LiAlMo2O8 in P-3m1 | HSE | theoretical smallest valence-to-conduction band separation at the same k-point: 5.37 eV
CsSrAuHg3 in P3m1 | GGA-PBEsol | formation energy: -0.42 eV atom⁻¹